First-principles data

With HSE03, we obtain for the (10-10) surface of Sc8Te (P-62m, hexagonal) (thickness t = 7.2 Å) a work function φ of 3.4 eV.
Calculations on a Ge dopant on an In site (GeIn) (6-fold site) in inverse spinel MgIn2O4 (Imma, orthorhombic) (1 of 8 replaced) with DFT-HSE06 (remark: doubtful: it includes the strain energy of another functional's geometry) yield a substitution energy E_sub of 0.8 eV.
With DFT-PBEsol, we obtain for a neutral Si self-interstitial (Si_i) in Zr2Pt3PdSi4 (P-4m2, tetragonal) (calculated in a cell of 40 atoms) a D(E) averaged from about 0.4 eV below to about 0.4 eV above E_F of 0.437 states/eV per atom.
With RPA@r2SCAN, we obtain for ordered WSi1.5Ge0.5 (Amm2, orthorhombic) a formation energy from the elements of 0.1 eV per atom.
With vdW-DF-cx, we obtain for YLuInSc3Pd6 (Imm2, orthorhombic) (remark: doubtful: it includes the strain energy of another functional's geometry) a formation energy from the elements of -0.8 eV per atom.
Calculations on TiFe3Al2 (P4/mmm, tetragonal) with OFR2 yield a D(E) averaged from about 0.2 eV below to about 0.2 eV above E_F of 0.784 states/eV per atom, a spin polarisation in the vicinity of the Fermi level of -56.25 % and a largest local magnetic moment (spin contribution) of 1.154 Bohr magnetons.
Calculations on NbMo5W (Pm, monoclinic) with DFT-r2SCAN yield an avg. distance from Mo to its 8 NNs of 2.748 angstrom and an avg. distance from W to its 8 NNs of 2.749 angstrom.
With DFT-HSE06, we obtain for the (111) surface of Cs2UBr6 (Fm-3m) (6.4 Å film) a total magnetic moment per atom of 0.2 μB/atom.